Compound & Symmetry & Case & Method & Remark & Result \\
\hline
ZrO2 & Pca21, No. 29 & polar orthorhombic structure with a > c > b, pulled along [100], all other stress components relaxed to zero & r2SCAN meta-GGA & - & min. phonon freq. (4.4% tensile strain, small-supercell q-points, excl. Γ acoustic modes, imaginary if < 0) 3.59 THz \\
W & Pm-3n, No. 223 & A15-type, sheared along [110] on the (001) plane, remaining stresses relaxed to zero & r2SCAN meta-GGA & the structure may change to another form before the highest stress; past the first instability in r2SCAN & min. phonon freq. (38.5% shear strain, small-supercell q-points, excl. Γ acoustic modes, imaginary if < 0) -1.59 THz \\
PdSi & Pnma, No. 62 & MnP prototype, b < a < c setting, [010] tensile loading, other stresses relaxed to zero & r2SCAN meta-GGA & - & min. phonon freq. (10% tensile strain, small-supercell q-points, excl. Γ acoustic modes, imaginary if < 0) 1.69 THz; min. phonon freq. (12.5% tensile strain, small-supercell q-points, excl. Γ acoustic modes, imaginary if < 0) 1.28 THz \\
CoSi & P213, No. 198 & B20 structure, (001)[010] shear, other stresses relaxed & r2SCAN meta-GGA & - & minimum optical phonon frequency at Γ (15.8% shear strain, imaginary shown as negative) 4.37 THz \\
RuSi & Pm-3m & in shear on (110) along [001], other stresses relaxed & r2SCAN meta-GGA & - & min. phonon freq. (7% shear strain, small-supercell q-points, excl. Γ acoustic modes, imaginary if < 0) 3.41 THz; min. phonon freq. (10.5% shear strain, small-supercell q-points, excl. Γ acoustic modes, imaginary if < 0) 1.79 THz \\
BaF2 & Fm-3m & fluorite-type structure, in tension along [110], other stresses relaxed & r2SCAN meta-GGA & - & min. phonon freq. (12.5% tensile strain, small-supercell q-points, excl. Γ acoustic modes, imaginary if < 0) 1.55 THz; min. phonon freq. (15% tensile strain, small-supercell q-points, excl. Γ acoustic modes, imaginary if < 0) 0.51 THz \\
BAs & F-43m, No. 216 & hydrostatic tensile loading & r2SCAN meta-GGA & - & frequency of the softest non-translational phonon mode in a small supercell under 12% mean linear strain (negative values denote imaginary modes) 4.36 THz \\
Al3Nb & I4/mmm, No. 139 & D0₂₂, uniaxial tension along [100], other stresses relaxed & r2SCAN meta-GGA & - & min. phonon freq. (10% tensile strain, small-supercell q-points, excl. Γ acoustic modes, imaginary if < 0) 3.04 THz; min. phonon freq. (12.5% tensile strain, small-supercell q-points, excl. Γ acoustic modes, imaginary if < 0) 2.41 THz \\